Computed values

Task: estimate the PET-OMat-S (machine-learned potential) result for MnPt$_{5}$ (space group #65).
Answer: shear modulus (VRH average) 62.18 GPa, Young's modulus (Voigt–Reuss–Hill average) 168.3 GPa, Poisson's ratio (Voigt–Reuss–Hill average) 0.353, longitudinal sound velocity v$_{l}$ (polycrystalline) 3.836 km/s, transverse elastic wave velocity in the polycrystal 1.828 km/s and θ$_{D}$ from the mean sound velocity 246.4 K